First-principles data

Within r²SCAN, Cl_i in a-Ga-Zn-O (Ga:Zn = 5:1) (at a site where it rests at charge -1 as a chloride ion, with Cl bonded to Zn at 2.26 Å, Ga at 2.49 Å, Zn at 2.76 Å, Fermi level at the conduction band minimum, against ½Cl2) (remark: a learned potential made the glass; not checked against measurements; one site in one model) is found to have a formation energy (charge -1) of -1.16 eV.
Al_N in Nb4N3 (I4/mmm) (the lowest of the inequivalent sites) was studied in optB86b-vdW on r2SCAN geometries (remark: not checked against measurements), where its solution energy (against bulk Al and N2) equals 7.38 eV.